Calculated properties

r²SCAN predicts that orthorhombic ZnMgSe2 (#26) has a formation energy per atom of -1.15 eV per atom.

r²SCAN predicts that orthorhombic Ti2Sb2TeSe (#44) (external pressure of 1 GPa) has a density of electronic states g(E) within roughly 0.2 eV on either side of the Fermi level of 0.194 states/eV per atom.

PBEsol predicts that OsIn2 (Fddd) has an a of 5.148 Å, a lattice constant b of 8.819 Å, a c of 9.476 Å, a ρ_calc of 12.96 g/cm3 and an average distance from each atom to its closest neighbor of 2.780 Å.

HSE06 gives tetragonal SnGe3C6 (#119) (remark: doubtful: it includes the strain energy of another functional's geometry) a formation energy per atom of 0.92 eV per atom.